Zr2Cr3Si [P63/mmc], neutral Zr vacancy, 36-atom cell
functional: r²SCAN
average displacement of first-nearest-neighbor atoms away from the defect site: -0.015 angstrom
largest atomic shift in the host crystal: 0.296 angstrom

barium tantalum oxide (Ba2TaO4) [I4/mmm], V_O (q = 0) (next to 1 Ta), 35-atom cell
functional: PBEsol
average displacement of first-nearest-neighbor atoms away from the defect site: 0.011 angstrom
largest atomic shift in the host crystal: 0.053 angstrom

La6P5S [C2/m], V_La (q = 0) (site 2 of 2), 36-atom cell
functional: r²SCAN
average displacement of first-nearest-neighbor atoms away from the defect site: 0.154 angstrom
largest atomic shift in the host crystal: 0.173 angstrom

intermetallic Nb2CrMn [P4/mmm], V_Mn (q = 0), 32-atom cell
functional: r²SCAN
average displacement of first-nearest-neighbor atoms away from the defect site: -0.046 angstrom
largest atomic shift in the host crystal: 0.046 angstrom

intermetallic ScFeIrRh [F-43m], Ir_Sc (q = 0), 32-atom cell
functional: r²SCAN
average displacement of first-nearest-neighbor atoms away from the defect site: 0.015 angstrom
largest atomic shift in the host crystal: 0.094 angstrom

Zr2CrIr2CuAl2 [P-4m2], Cu_Ir (q = 0) (site 1 of 2), 32-atom cell
functional: r²SCAN
average displacement of first-nearest-neighbor atoms away from the defect site: -0.006 angstrom
largest atomic shift in the host crystal: 0.082 angstrom

Sn5Ge5Si2 [Cm], V_Si (q = 0) (site 2 of 2), 36-atom cell
functional: r²SCAN
remark: doubtful: a label or description may not fit the structure that was computed
average displacement of first-nearest-neighbor atoms away from the defect site: -0.501 angstrom

hafnium titanium nitride (HfTi2N3) [P4/nmm], V_Hf (q = 0), 48-atom cell
functional: r²SCAN
average displacement of first-nearest-neighbor atoms away from the defect site: 0.063 angstrom
largest atomic shift in the host crystal: 0.161 angstrom

TiIrAl3 [Pm-3m], neutral Ir vacancy, 30-atom cell
functional: r²SCAN
average displacement of first-nearest-neighbor atoms away from the defect site: 0.006 angstrom
largest atomic shift in the host crystal: 0.064 angstrom

palladium gold silicide (Pd2AuSi4) [R-3m], Pd_Si (q = 0) (6-fold site), 28-atom cell
functional: r²SCAN
average displacement of first-nearest-neighbor atoms away from the defect site: 0.152 angstrom
largest atomic shift in the host crystal: 0.425 angstrom

intermetallic Sc4AgZn5 [P4/mmm], V_Zn (q = 0) (site 2 of 3), 40-atom cell
functional: r²SCAN
average displacement of first-nearest-neighbor atoms away from the defect site: -0.066 angstrom
largest atomic shift in the host crystal: 0.102 angstrom

In7P3As4 [Imm2], V_In (q = 0) (site 4 of 4), 28-atom cell
functional: r²SCAN
average displacement of first-nearest-neighbor atoms away from the defect site: -0.248 angstrom
largest atomic shift in the host crystal: 0.392 angstrom

cerium palladium germanide (CePd2Ge2) [I4/mmm], V_Ge (q = 0), 25-atom cell
functional: PBEsol
average displacement of first-nearest-neighbor atoms away from the defect site: -0.150 angstrom
largest atomic shift in the host crystal: 0.171 angstrom

vanadium cobalt nickel silicide (V2CoNi2Si4) [P3m1], Va_Si (q = 0) (next to 1 Co, 3 Ni and 6 Si), 36-atom cell
functional: PBEsol
average displacement of first-nearest-neighbor atoms away from the defect site: -0.003 angstrom
largest atomic shift in the host crystal: 0.168 angstrom

cesium rubidium gold phosphide (CsRbAuP) [Ama2], Cs_Rb (q = 0), 32-atom cell
functional: r²SCAN
average displacement of first-nearest-neighbor atoms away from the defect site: 0.019 angstrom
largest atomic shift in the host crystal: 0.146 angstrom

cobalt nickel germanide (CoNi6Ge4) [P3m1], V_Ge (q = 0) (next to 8 Ni), 33-atom cell
functional: r²SCAN
average displacement of first-nearest-neighbor atoms away from the defect site: 0.117 angstrom
largest atomic shift in the host crystal: 0.180 angstrom

rubidium silver iodide (RbAgI2) [I-4m2], V_Ag (q = 0), 36-atom cell
functional: r²SCAN
average displacement of first-nearest-neighbor atoms away from the defect site: 0.086 angstrom
largest atomic shift in the host crystal: 0.169 angstrom

Mo3SnS5Se3 [P3m1], Se_Mo (q = 0) (next to 6 S), 36-atom cell
functional: r2SCAN+D3(BJ)
average displacement of first-nearest-neighbor atoms away from the defect site: 0.150 angstrom
largest atomic shift in the host crystal: 0.198 angstrom

intermetallic Nb2MoRu [P4/mmm], V_Nb (q = 0), 32-atom cell
functional: r²SCAN
average displacement of first-nearest-neighbor atoms away from the defect site: 0.014 angstrom
largest atomic shift in the host crystal: 0.072 angstrom

RbKCaH4 [I4mm], neutral Ca vacancy, 35-atom cell
functional: r²SCAN
average displacement of first-nearest-neighbor atoms away from the defect site: -0.089 angstrom
largest atomic shift in the host crystal: 0.759 angstrom

intermetallic Cr3Co [Pm-3n], Co_Cr (q = 0), 32-atom cell
functional: r²SCAN
remark: doubtful
average displacement of first-nearest-neighbor atoms away from the defect site: -0.004 angstrom
largest atomic shift in the host crystal: 0.041 angstrom

HfZrNb2N4 [P-6m2], neutral N vacancy (next to 3 Nb and 3 Zr), 32-atom cell
functional: r²SCAN
average displacement of first-nearest-neighbor atoms away from the defect site: 0.011 angstrom
largest atomic shift in the host crystal: 0.046 angstrom

MgAu5Ag2 [C2/m], neutral Mg vacancy, 32-atom cell
functional: r²SCAN
average displacement of first-nearest-neighbor atoms away from the defect site: -0.030 angstrom
largest atomic shift in the host crystal: 0.034 angstrom

SrNi2TeO6 [R3], V_Te (q = 0), 40-atom cell
functional: r²SCAN
remark: doubtful: a label or description may not fit the structure that was computed
average displacement of first-nearest-neighbor atoms away from the defect site: -0.003 angstrom